Compound  Space group  Case  experiment  Theory  Calculated band gap [eV]
ilmenite magnesium metastannate  -  under an applied pressure of 3 GPa  MgSnO3 (phase not stated): optical gap = 3.38 eV (film, direct allowed, spray-deposited from 1:1 Mg:Sn solution, annealed at 500 C, Tauc plot)  HSE06@PBE  4.50
YLuAl2O6  P-3m1  -  -  LDA  3.36
WGeSi  Cmcm  uniaxially strained by +1.6% along [100], zero transverse strain  -  WC  0.00
C  -  sheet, +1% biaxial strain in its plane  -  LDA  0.00